Computed values

rutile SnO2 (P42/mnm), Pt on Sn's site, net spin 1 μB at charge +1 and 0 μB at charge 0 / DD-r2SCAN / ΔQ (+1/0): 1.21 amu^½ Å / peak atomic displacement for the +1/0 charge-state pair: 0.08 Å
rutile TiO2 (P42/mnm), Hg on Ti's site, net spin 0 μB at charge +2 and 1 μB at charge +1 / HISS (remark: one charge is never the lowest (negative U); depends on the cell's size) / ΔQ (+2/+1): 1.66 amu^½ Å / peak atomic displacement for the +2/+1 charge-state pair: 0.13 Å
wurtzite AlN (P63mc), Pt on Al's site, net spin 2 μB at charge +1 and 3 μB at charge 0 / HISS / ΔQ (+1/0): 3.12 amu^½ Å / peak atomic displacement for the +1/0 charge-state pair: 0.26 Å
alpha-Al₂O₃, mercury replacing aluminum, spin magnetic moments of 2 and 1 μB in charge states +1 and 0, respectively / r2SCAN / ΔQ (+1/0): 2.10 amu^½ Å / peak atomic displacement for the +1/0 charge-state pair: 0.12 Å
zircon-type HfSiO₄, zinc replacing hafnium, spin magnetic moments of 1 and 0 μB in charge states +1 and 0, respectively / DD-r2SCAN (remark: the same atoms are lower as another defect) / ΔQ (+1/0): 3.42 amu^½ Å / peak atomic displacement for the +1/0 charge-state pair: 0.24 Å
monoclinic HfO₂ (P2₁/c), niobium replacing hafnium paired with an interstitial hydrogen atom, total magnetization (μB): 0 for q = +2, 1 for q = +1, metastable minimum for q = +1 / r2SCAN (remark: the pair isn't bound at some charges) / ΔQ (+2/+1): 1.29 amu^½ Å / peak atomic displacement for the +2/+1 charge-state pair: 0.11 Å
4H-SiC, titanium replacing silicon paired with a silicon vacancy defect, hk configuration on Si sites, total magnetic moment 3 μ_B for q = -1 and 2 μ_B for q = -2 / DD-r2SCAN (remark: the same atoms are lower as another defect; the spin is unsure) / ΔQ (-1/-2): 1.01 amu^½ Å / peak atomic displacement for the -1/-2 charge-state pair: 0.09 Å
c-BAs, manganese replacing boron, spin magnetic moments of 4 and 5 μB in charge states 0 and -1, respectively / HISS / ΔQ (0/-1): 1.28 amu^½ Å / peak atomic displacement for the 0/-1 charge-state pair: 0.07 Å
α-quartz SiO2 (P3221), Ge on Si's site next to interstitial H, net spin 0 μB at charge +1 and 1 μB at charge 0 / r2SCAN (remark: it has rearranged away from the named sites; one charge is never the lowest (negative U)) / ΔQ (+1/0): 9.26 amu^½ Å / peak atomic displacement for the +1/0 charge-state pair: 0.96 Å
O_i in the interfacial region of HfO₂ on Si(001), 7.1 Å into the amorphous HfO2 from interface 2, the lower (001) face of Si against HfO2, bonded to 2 Hf + 1 O at charge 0, bonded to 3 Hf at charge -2 / HSE06 (remark: one site in one model; one charge is only metastable; includes a wider rearrangement of the stack; not converged with the cell's size; its depth differs with its charge; this method missed its lab check; includes rebonding) / ΔQ (0/-2): 35.2 amu^½ Å
beta-Si3N4 (P63/m), vacancy of Si next to interstitial H, net spin 0 μB at charge +1 and 1 μB at charge 0, in a metastable form at charge 0 / HISS (remark: the same atoms are lower as another defect) / ΔQ (+1/0): 1.63 amu^½ Å / peak atomic displacement for the +1/0 charge-state pair: 0.31 Å
ZnO, chromium replacing zinc, spin magnetic moments of 2 and 3 μB in charge states +2 and +1, respectively / DD-r2SCAN / ΔQ (+2/+1): 2.27 amu^½ Å / peak atomic displacement for the +2/+1 charge-state pair: 0.19 Å